B7N2P5 [#119] by PET-OMat-S (machine-learned potential) (remark: without LO-TO splitting) => highest zone-center phonon frequency 892 cm⁻¹
SrMg3PbN4 [P1], Cm order with 36% unlike pairs by B1WC (remark: doubtful: a label or description may not fit the structure that was computed) => computed band gap 1.47 eV
Cd7Al3 [C2/m] by PET-MAD-S 1.6 (machine-learned potential) => lowest optical phonon at the zone centre (negative if imaginary) 40.18 cm⁻¹
HgTeSe2 [C2/m] by r2SCAN+D3(BJ) => volume 27.5 Å³ per atom
SnGe3Te4 [#166] by r2SCAN => volume 28.0 Å³ per atom
Mg2SiTe4 [#121] by HSE06 => computed band gap 2.39 eV
TiCu2Al [P63/mmc], +1.5% biaxial strain in the (0001) plane by LDA => density of states within about 0.2 eV of the Fermi level 0.444 states/eV per atom
lutetium copper sulfide LuCu6S8 [#225] by PBEsol => volume 21.7 Å³ per atom